Calculated properties

According to r²SCAN, Sn₂IrSc₈ [No. 12] has a density of states at the Fermi level of 0.71 per eV per atom.
According to r²SCAN, ZnRh₃Y₂Si₄ [No. 115] has a density of states at the Fermi level of 0.47 per eV per atom.